## H* + WBr5* → HBr* + WBr4* on Si-terminated tetragonal WSi2(112)
harmonic transition-state theory on optB88-vdW//rev-vdW-DF2 results
remark: the same calculation in rev-vdW-DF2 missed its lab check on barriers
log10 of the forward rate constant in site⁻¹ s⁻¹ at 200 °C and unit coverages: -6.0
log10 of the forward rate constant in site⁻¹ s⁻¹ at 300 °C and unit coverages: -2.6
log10 of the forward rate constant in site⁻¹ s⁻¹ at 400 °C and unit coverages: -0.1

## Al1 Sb1 (F-43m), C at the Al position (CAl), charge state +1, free-carrier scattering neglected, defect concentration 1 × 10²⁰ cm⁻³
PBEsol (partly with r²SCAN force constants) + T-matrix and Boltzmann transport results
remark: the same calculation in r2SCAN missed its lab check on dopants that give free carriers; the defect's scattering is probably a little low
relative decrease in lattice thermal conductivity κL at 300 K: 38 %
increase in thermal resistivity at 300 K: 15 m K/kW